First-principles data

LDA gives PbHfH₆ (C2/m, No. 12) an avg. NN distance at the Pb site (8 neighbors) of 2.361 Å.
GGA-PBE gives Zr2PbSi3 (C2/m) an avg. NN distance at the Pb site (8 neighbors) of 2.980 Å.